First-principles data

According to GGA-PBEsol, Pt2Ni3CoAl6 (space group Amm2, orthorhombic) has a V/N of 12.6 Å3/atom. According to HSEsol, WTa5Al2 (space group P-4m2) has a V/N of 16.7 Å3/atom. According to GGA-PBEsol, Ta9Ir (space group C2/m) (+2% uniaxial strain along [010]) has a V/N of 17.3 Å3/atom. At the r²SCAN level, U2NiZnSn2 (space group P-6m2) (remark: doubtful) shows a V/N of 20.2 Å3/atom. According to r²SCAN, In3AlP3As (space group Pmm2, orthorhombic) has a V/N of 24.9 Å3/atom. At the GGA-PBEsol level, CsRbOsO4 (space group I-4, tetragonal) shows a V/N of 26.3 Å3/atom. At the r²SCAN level, ZnSc4As4S (space group R3m) (-0.5% uniaxial strain along [11-20]) shows a V/N of 26.7 Å3/atom. According to vdW-DF-C09, KLi3S2 (space group R-3m, rhombohedral) has a V/N of 18.5 Å3/atom.